Computed values

[rev-vdW-DF2] solid Co(C8H15N2O)2 (C8H15N2O has SMILES CC([O-])=C(C)N=NC(C)(C)C), crystal of discrete molecules, P21212, 6 f.u. per primitive cell (remark: this method missed its lab check on differences between like compounds; this functional's sublimation energies depend on the pseudopotentials): static energy of sublimation ΔE_sub, phonons and molecular vibrations excluded = 130.5 kJ/mol, subl. enthalpy (298 K, ΔE_static − 2RT approximation) = 125.5 kJ/mol, energy cost of breaking up the lattice into free molecules without geometry relaxation = 140.3 kJ/mol, conformational energy change from the in-crystal to the relaxed gas-phase geometry = -9.8 kJ/mol
[LAK on r2SCAN geometries] a-InGaO (In:Ga = 2:1), In atom (bonded to 5 O; to 6 O without the defect; 2.69 Å from the defect) at interstitial H (charge -1; as H on metal; nearest metals In at 1.7 Å, In at 2.7 Å, In at 2.9 Å, In at 3.3 Å and In at 3.4 Å) (remark: such values missed their lab check, which had only other elements; a learned potential made the glass; usually not the lowest form at this charge; includes a lasting rearrangement of the glass): ¹¹⁵In quadrupolar coupling constant C_Q = -193 MHz
[RPBE//rev-vdW-DF2] elementary step CHCHCCHCHCHCC* + * → CHCCHCHCHCC* + CH* on Rh(100) (remark: not checked against measurements): energy change of the surface reaction, each species adsorbed on its own = -0.49 eV
[ωB97M-V/SMD//B3LYP-D4 with 12 explicit outer waters and a learned potential's vibrations] aqueous conversion of [Pb(C3H4N2)2(H2O)2]²⁺ (seesaw, singlet, ligand bound by 2 ring N, protonated at ring N ×2) to [Pb(C3H4N2)2(H2O)4]²⁺ (pentagonal pyramidal, singlet, ligand bound by 2 ring N, protonated at ring N ×2), balanced by liquid water; ligand, in any protonation state: imidazole (remark: not checked against measurements; unsure by about 10 kJ/mol): ΔG°(25 °C) = 0.0 kJ/mol
[HISS] carbon interstitial near the interface of nitrided SiO2 on polar 4H-SiC surfaces, 0.6 Å into the amorphous SiO2 from interface 2, the C face, (000-1), of 4H-SiC against nitrided SiO2, bonded to 1 C + 1 O at charge +2, bonded to 1 C + 1 O + 1 Si at charge -2 (remark: one site in one model; includes a wider rearrangement of the stack; the defect moves or rebonds away from this site; the same calculation in HSE06 missed its lab check): Hubbard U of the defect level, U_eff, with q = 0 as the middle charge state = 3.44 eV, Hubbard U of the defect level, U_eff, with q = -1 as the middle charge state = 1.35 eV
[HSE] interstitial H near the interface of pseudomorphic Si on Si0.75Ge0.25(001), 2.7-Å depth in Si0.75Ge0.25 relative to interface 1, 2 Si first neighbours at q = +1 versus 1 at q = -1 (remark: one site in one model; a metastable level; this method missed its lab check): thermodynamic transition level ε(0/-1) relative to the Si valence band maximum = 0.59 eV, energy from the 0/-1 defect level up to the conduction band minimum of silicon = 0.39 eV
[rev-vdW-DF2//r2SCAN+rVV10] Ge(111) covered by 1 ML F (one per top Ge atom), etch step Br2(g) → Br (on a further Ge) + Br (on the site's own Ge), with the surface's Ge-Ge and Ge-Ge (the named bond) parted (the first reaction of Br2 near the Ge-Ge back bond of (*Ge)2GeF2; once the site has reacted with 1 F2), 1.25 nm² supercell (remark: r2SCAN+rVV10 missed its lab check on barriers; an adsorbed atom starts beneath the surface; another bond may react more easily): E_a from the adsorbed state = 0.69 eV, energy of the transition state relative to the isolated reactants = 0.46 eV, E_b,rev = 1.44 eV, overall activation energy, taken as the largest climb from any state to a later one = 0.69 eV
[r2SCAN+rVV10] β-Si3N4(0001) surface with OH and NH densities of 6.0 and 6.0 per nm², after 4.0 HCl per nm² were adsorbed, 1.50 nm² supercell (remark: a rebuilt layer, which a real surface needn't reach; from a provisional projection; the starting surface has a lower form): H-N ICOHP (avg.), added H attached to 1 N = -8.54 eV, mean hydrogen–nitrogen bond order (ICOBI) for added hydrogen bound to 1 N = 0.79
[a mean-field microkinetic model on RPBE//rev-vdW-DF2 (worse than guessing on published processes)] thermal ALD of CuAl on Al/Cu-terminated η2-CuAl(001) (axes b < c < a) from Cu(hfac)2, then Al(N(CH3)2)3, then H2, doses: 10 Pa for 2 s then 100 Pa for 10 s then 100 Pa for 10 s, with 5 s purges, hfac: hexafluoroacetylacetonate (remark: this model missed its lab check; the precursor already loosens a ligand as it lands; the model has no sink for the precursor's carbon, so any that stays limits growth; saturation is unsure, as dense layers rebuild the surface; no growth of CuAl, with solid C favoured; that may be false, as this functional puts deposition too far uphill; the co-reactant alone keeps depositing its own metal): net growth per cycle (GPC) of Al at 400 °C = 0.00 atoms/nm², net growth per cycle (GPC) of Cu at 400 °C = 0.00 atoms/nm²
[rev-vdW-DF2//r2SCAN+rVV10] hydroxylated (101) surface of α-cristobalite SiO2, 4.9 OH nm⁻², all single silanols, reaction O-V(NEtMe)3* + H2O → O-V(NEtMe)2(OH)* + HNEtMe (co-reactant's ligand exchange; following O-H* + V(NEtMe)4 → O-V(NEtMe)3* + HNEtMe; the grafted V is bonded to one O of the surface), 1.63 nm² supercell (remark: not checked against measurements): reactant adsorption energy (negative if bound) = -0.59 eV, ΔE_rxn from the separated reactants to the separated products = -0.09 eV, ΔE_rxn from the separated reactants to the separated products, at the most favourable site found = -0.35 eV, product-complex energy relative to the separated reactants (products adsorbed, not yet desorbed) = -0.67 eV, desorption energy of the volatile product = 0.58 eV
[HSE06 band edges on the r2SCAN+rVV10 line-up] shorted FeCAP made of (001)-oriented Pca21 Hf0.5Zr0.5O2 and W(110) electrodes, 8 cation planes thick, ordered alloy, bcc W strained to fit the film, single domain, polarization counted from cubic fluorite, with Ga in place of all the outermost cations and 1/2 O removed for each outermost cation at its top interface, polarized toward the top interface (remark: this method missed its lab check; an interface reacted): φ_Bn at the interface where P points from the electrode into the film = 1.97 eV, E_C − E_F at the interface that the polarisation points towards = 2.29 eV, φ_Bp at the interface where P points from the electrode into the film = 3.79 eV, p-type SBH (polarization into the interface) = 3.46 eV
[PBEsol on HSE06 geometries] wurtzite GaN [P63mc], Mn on Ga's site next to interstitial Be, charge +2, spin 2, about Cs symmetry, nucleus: Ga with 4 N at 1.94 to 1.95 Å, 3.18 Å from the atom with the most spin, mean of 2 alike (remark: the isotropic part lacks core polarization): ⁶⁹Ga isotropic hyperfine coupling = 18.5 MHz, Ga-69 dipolar hyperfine constant A_dip (A∥ = A_iso + 2A_dip) = 1.25 MHz